{"formula": "Sb2InP3", "sg": "P-6m2", "xc": "PBEsol", "remark": "doubtful", "density of states N(E) averaged over approximately EF ± 0.2 eV [states/eV per atom]": 0.348}
{"formula": "fluorite-type PtSn2 (111) surface", "case": "11.2 Å thick", "xc": "PBEsol", "density of states N(E) averaged over approximately EF ± 0.2 eV [states/eV per atom]": 0.415}
{"formula": "ordered Ti0.5Zr0.5N (110) surface", "sg": "P4/mmm", "case": "11.0 Å thick", "xc": "optB86b-vdW", "density of states N(E) averaged over approximately EF ± 0.2 eV [states/eV per atom]": 0.455}
{"formula": "ordered Ge2.5Si0.5C", "sg": "P3m1", "xc": "r2SCAN+D3(BJ)", "density of states N(E) averaged over approximately EF ± 0.2 eV [states/eV per atom]": 0.082}